When the bcc Ta(110) surface (13.9 Å thin film) is calculated with PET-OMat-S (machine-learned potential), the surface energy is 2.22 J/m^2. Measurements on Ta (bcc, Im-3m) find a mean surface energy of 2.8 J/m². We ran r²SCAN on the ordered PbS0.6Se0.2Te0.2(11-20) surface (R3m) (8.6 Å thin film) (remark: doubtful: it includes the strain energy of another functional's geometry) and found that its surface energy is 0.27 J/m^2. When the Mg2PdZn(110) surface (P4/mmm) (9.1 Å thin film) is calculated with PET-OMAD-S (machine-learned potential), the surface energy is 1.01 J/m^2. We ran PET-OMat-S (machine-learned potential) on the TiMg(110) surface (Pm-3m) (14.1 Å thin film) and found that its surface energy is 0.98 J/m^2. We ran GGA-PBE on the FeCoPd2(110) surface (Pmmm) (4.4 Å thin film) and found that its surface energy is 1.55 J/m^2. When the trigonal Mg3Bi2(11-20) surface (4.7 Å thin film) is calculated with GGA-PBEsol, the surface energy is 0.44 J/m^2. We ran GGA-PBE on the rutile WO2(001) surface (P42/mnm) (4.1 Å thin film) and found that its surface energy is 1.72 J/m^2. When the SnPbSTe(11-20) surface (R3m) (11.0 Å thin film) is calculated with MACE-MPA-0 (machine-learned potential), the surface energy is 0.25 J/m^2. We ran revPBE on the B3 MgO(110) surface (21.2 Å thin film) (remark: doubtful: it includes the strain energy of another functional's geometry) and found that its surface energy is 1.24 J/m^2. Experiment gives MgO (Fm-3m) a mean surface energy of 1 J/m² (298 K, in vacuum or inert gas). When the VCrAs2(010) surface (Pmc21) (6.2 Å thin film) is calculated with LDA, the surface energy is 2.69 J/m^2. When the ThSb2(100) surface (P4/nmm) (8.7 Å thin film) is calculated with r²SCAN, the surface energy is 1.05 J/m^2. When the GePbCSn(11-20) surface (P3m1) (6.1 Å thin film) is calculated with LDA (remark: doubtful: it includes the strain energy of another functional's geometry), the surface energy is 0.12 J/m^2. When the (110) surface of B2 ScRu (Pm-3m) (18.2 Å film) is calculated with PW91 (remark: doubtful: it includes the strain energy of another functional's geometry), the surface energy is 1.83 J/m^2. When the (100) surface of Ga2Al3P3As2 (Imm2) (5.9 Å film) is calculated with PW91 (remark: doubtful: it includes the strain energy of another functional's geometry), the surface energy is 0.82 J/m^2. When the (311) surface of Ni (Fm-3m) (8.3 Å film) is calculated with PET-OMat-S (machine-learned potential), the surface energy is 2.46 J/m^2. In the lab, Ni (Fm-3m) shows a mean surface energy of 1.9 J/m² (at high temperature, weighted wire creep). We ran revPBE on the PNbS4(100) surface (I-4) (8.4 Å thin film) (remark: doubtful: it includes the strain energy of another functional's geometry) and found that its surface energy is 0.10 J/m^2.